| Crystal | Symmetry | Method | Formation energy [eV per atom] | experimental value |
|---|---|---|---|---|
| IrO2 | P42/mnm | DFT (r2SCAN) | -0.95 | formation enthalpy = -250 kJ/mol, or -0.86 eV/atom |
| rhombohedral Sr2RhZn | R3m | DFT (r2SCAN) | -0.38 | - |